Simulation summary

formula	case	method	remark	reaction energy of the ligand's uptake [eV]
a-Al₂O₃ surface, F surface density 7.2 nm⁻²	reaction Al* + F* + SiH4(g) → AlH* + SiH3F(g) at a top Al atom (originally bonded to 2 O and 2 F), 1.11 nm² supercell	ωB97M-V//r2SCAN+rVV10	not checked against measurements; one patch of a glass that a learned potential made; the surface is metastable, as it has a lower form	0.60
α-AlF3(01-12) at its fivefold site	reaction Al* + F* + SiI4(g) → AlI* + SiFI3(g) at a top Al atom (originally bonded to 5 F), 1.92 nm² cell	r2SCAN+rVV10	not checked against measurements; a state may be metastable	0.48
amorphous HfO2 with 6.7 F per nm²	reaction HfI3* + F* + SiI4(g) → HfI4* + SiFI3(g) at a top Hf atom (originally bonded to 5 F and 1 O), 1.19 nm² cell	r2SCAN+rVV10	not checked against measurements; a state may be metastable; one patch of a glass that a learned potential made; the surface is metastable, as it has a lower form	-0.24